Simulation summary

harmonic transition-state theory on RPBE//rev-vdW-DF2 gives *CH3CH2OH → *CH3CH2O + *H on C2H5*-precovered Ru(0001), 4.9 C2H5* nm⁻² (1.02 nm² of surface per periodic cell) (remark: the layer has a lower arrangement that the search missed; the layer rearranges into a lower form than its reference; the search may have missed a lower arrangement of the layer; the reactant is unbound in this method, so this means little) a log10 of the forward rate constant in s⁻¹ (200 °C) of 8.3, a log10 of the forward rate constant in s⁻¹ (300 °C) of 9.1 and a log10 of the forward rate constant in s⁻¹ (400 °C) of 9.6.

rev-vdW-DF2//r2SCAN+rVV10 predicts that hexafluorobutadiene adsorbed on bare hexagonal La2O3(0001) (intact molecule, surface coverage 0.83 nm^-2) (remark: not checked against measurements; at best metastable, as a reacted form is lower in r2SCAN+rVV10) has an adsorption energy (negative if bound) of -1.54 eV.

HISS gives Na interstitial near the SiO2/Si3N4 interface (4.8 Å into the amorphous Si3N4 from interface 2, bonded to 1 H + 3 N at charge +1) (remark: one site in one model; shallow levels aren't counted) a stable charge across the gap of amorphous Si3N4 of 1 e.

DFT-r2SCAN gives P_C–H complex near the SiO2/4H-SiC(11-20) interface (4H-SiC side, 2.1 Å from interface no. 1) (remark: one site in one model; this method missed its lab check) a C-H bond length (charge state 0) of 1.083 Å, a harmonic C-H stretch wavenumber (charge state 0) of 3092 cm-1, an anharmonic C-H stretch wavenumber (charge state 0) of 2960 cm-1, a harmonic C-D stretch wavenumber (charge state 0) of 2270 cm-1 and an anharmonic C-D stretch wavenumber (charge state 0) of 2199 cm-1.

DFT-r2SCAN gives a free-standing 3.9 nm thick (100) film of PtAl (space group P213) (32 atomic layers, both faces Al/Pt-terminated and cut 0.92 Å above the next Al/Pt layer, 300 K, current along the more conductive in-plane <100> axis) (remark: not checked against measurements) a ballistic conductance per width (Fermi level shifted by -0.2 eV) of 14.7 G₀/nm, a ballistic conductance per width (Fermi level shifted by -0.1 eV) of 10.6 G₀/nm, a ballistic conductance per width (Fermi level shifted by +0.1 eV) of 8.78 G₀/nm and a ballistic conductance per width (Fermi level shifted by +0.2 eV) of 9.08 G₀/nm.

r2SCAN ΔSCF on r2SCAN+rVV10 geometries predicts that a Br atom (bonded to 2 Zn of the surface) of reacted HBr (split into Br (on Zn) and H (on O)) on clean (10-10) surface of wurtzite ZnO (at a coverage of 0.75/nm²) (remark: its lab check passed, but had no case like this; other products may be lower) has a core-level Br 3d5/2 binding energy (from the vacuum level of the adsorbate-free surface, calibrated to one measured line) of 74.15 eV.

r2SCAN on HSE06 geometries predicts that Y-site Cu in bixbyite yttria (charge -1, spin 1/2, on the Y site with 6 O at a mean 2.28 Å, about C1 symmetry, nucleus: Cu with 4 O at 1.96 to 2.13 Å, part of the defect and with the most spin) has a net spin on the atom (in its Voronoi cell) of 0.650 electrons.

B2GP-PLYP-D3(BJ)//ωB97X-D3(BJ) predicts that the gas-phase ion-pair formation e⁻ + Co(CO)(NO)(thf) → Co(CO)(thf)⁺ + NO⁻ + e⁻ (thf: tetrahydrofuran) (remark: not checked against measurements) has a thermochemical threshold energy at 0 K of 6.48 eV.

optB86b-vdW gives a bilayer of GaSe-type GaInS2 (S-In-Ga-S from the bottom) on SnSe2 in AbC BccB stacking (sites lettered from the bottom, anions in capitals, strained to a common lattice) (remark: not checked against measurements; sensitive to the choice of valence shells) an energy relative to AbC AbbA stacking of 5.58 meV per unit cell and an interlayer spacing between the facing atomic planes of 3.060 Å.

r2SCAN+rVV10//rev-vdW-DF2 gives NH3 adsorbed on Ir(211) precovered with 1.6 hfac per nm² (1.82 nm² cell, hfac: hexafluoroacetylacetonate) (remark: the same calculation in rev-vdW-DF2 missed its lab check on clean surfaces) an adsorption energy (negative if bound) of -1.97 eV.

optB88-vdW//rev-vdW-DF2 predicts that the reaction Rh(MeCp)(chd)* → Rh(MeCp)* + chd* on Rh(111) precovered with 7.6 CO per nm² (1.57 nm² cell, chd: 1,3-cyclohexadiene) (remark: the same calculation in rev-vdW-DF2 missed its lab check on clean surfaces' barriers; the barrier may be too high, as the path starts above the reactants' lowest state; any barrier to entering the layer is left out) has an energy of the transition state relative to the gas-phase reactant of -0.98 eV.

r2SCAN on HSE06 geometries predicts that a defect pair of Zr-site Ta and Zr-site Ga in monoclinic zirconium dioxide (charge -1, spin 1/2, about C1 symmetry, nucleus: Ta with 7 O at 2.02 to 2.22 Å, part of the defect and with the most spin) (remark: transition-metal guests' couplings missed their lab check; the orbital term is left out, and may be large; the isotropic part lacks core polarization; in a test radical the isotropic part was over 25% off the all-electron value) has an axial ¹⁸¹Ta hyperfine coupling b (A∥ = a + 2b) of 58.3 MHz.